Computed values

We ran r2SCAN on monoclinic MgZn3Ga (P2_1/m) and found that its bulk elastic modulus is 46 GPa.

When rhombohedral SrCaU2O8 (R-3m) is calculated with r2SCAN, the bulk elastic modulus is 150 GPa.

When hexagonal BaPt5 (P6/mmm) is calculated with r2SCAN, the bulk elastic modulus is 165 GPa.

When tetragonal Hf4Ir3Zn (I4/mmm) is calculated with r2SCAN, the bulk elastic modulus is 163 GPa.

When orthorhombic LaIr2B2 (Fddd) is calculated with r2SCAN, the bulk elastic modulus is 197 GPa.

When orthorhombic SrGeO2S (Cmcm) is calculated with r2SCAN, the bulk elastic modulus is 64 GPa.

We ran r2SCAN on tetragonal SrIr2As2 (I4/mmm) and found that its bulk elastic modulus is 132 GPa.

We ran r2SCAN+U on trigonal BaCrAsO6 (P312) and found that its bulk elastic modulus is 110 GPa.

When Y4Rh3Pd (P4/mmm) is calculated with r2SCAN, the bulk elastic modulus is 111 GPa.

We ran r2SCAN on cubic PdAuZn2 (Fm-3m) and found that its bulk elastic modulus is 149 GPa.

When orthorhombic Ba3Ag2Au (Cmmm) is calculated with r2SCAN, the bulk elastic modulus is 29 GPa.

When MnNb3S6 (P6322) is calculated with r2SCAN, the bulk elastic modulus is 75 GPa.